Calculated properties

Calculations on a free-standing (110) film of 4 cation layers cut from rutile (P42/mnm) TiO2 (in-plane lattice relaxed, with areas as cut, bare) with HSE06 on r2SCAN+rVV10 geometries (remark: not checked against measurements; these methods wrongly put other TiO2 phases below rutile) yield an energy relative to the bulk rutile (P42/mnm) phase of 137.0 meV per cation.